Computed values

At the r²SCAN level, Cu with W in solid solution (800 K) shows a ΔG_seg (bulk → GB) of -0.328 eV, a grain boundary segregation energy for the lowest-energy site of -0.516 eV and a solute misfit volume of 5.81 Å^3.
According to r2SCAN+rVV10, the Pt3Sn(111)/single-layer WSi2N4 contact has a Wad (unrelaxed) of 0.498 J m-2, a height of the monolayer above the substrate surface of 3.18 Å, a contact work function of 5.23 eV and a vacuum-level shift ΔE_vac upon sheet adsorption of -1.05 eV.
Experiment gives Ir on Ga2O3 (β) a Schottky barrier for electrons of 1.29 eV (n-type, e-beam evaporated contact, ideality factor 1.45, I-V). At the r2SCAN+rVV10 with HSE06 band edges level, the iridium(001)/corundum-structured gallium oxide (0001) interface shows an electron barrier height of 2.21 eV.
At the r2SCAN+rVV10 with HSE06 band edges level, a molybdenum ditelluride/platinum diselenide heterobilayer shows a conduction band offset ΔEc (positive if lower in PtSe2) of 0.276 eV.
According to r2SCAN+rVV10, Fm-3m Au(111) on Fm-3m SrCl2(111) (remark: this method failed a lab check: work of separation) has an interfacial work of separation of 0.382 J m-2.
At the r²SCAN level, YZr5N6 (space group C2/m) shows an energy released on reaction with solid Cu of 0.00 eV per Cu atom and a first-stage gravimetric Cu uptake capacity of 0.0 %.
According to r2SCAN+rVV10, Pnma Ca2GeO4(010) on P21 HfZrO4(10-2) [ferroelectric hafnia (210)] has an interfacial work of separation of 2.28 J m-2, a minimum distance across the interface d_min of 2.01 Å and an interface dipole potential step ΔV of -0.889 eV.
At the r2SCAN+rVV10 level, tetragonal molybdenum disilicide (001) on cubic aluminum phosphide (110) shows a minimum distance across the interface d_min of 2.30 Å and an interface dipole potential step ΔV of -0.281 eV.
At the r2SCAN+rVV10 level, cubic aluminum arsenide (110) on tetragonal barium calcium tungstate (001) shows an interfacial work of separation of 1.28 J m-2, a minimum distance across the interface d_min of 1.79 Å and an interface dipole potential step ΔV of 2.98 eV.
According to r2SCAN+rVV10, rhombohedral Ba3As2O8(01-15) on tetragonal silver indium sulfide (103) has an interfacial work of separation of 0.999 J m-2, a minimum distance across the interface d_min of 2.16 Å and an interface dipole potential step ΔV of -1.67 eV.
According to r2SCAN+rVV10, R-3m As(0001) on Fm-3m K2SiF6(111) has a minimum distance across the interface d_min of 3.37 Å and an interface dipole potential step ΔV of 0.376 eV.
According to r2SCAN+rVV10, cubic magnesium germanide (111) on tetragonal barium titanate (210) has an interfacial work of separation of 1.24 J m-2, a minimum distance across the interface d_min of 2.00 Å and an interface dipole potential step ΔV of 0.301 eV.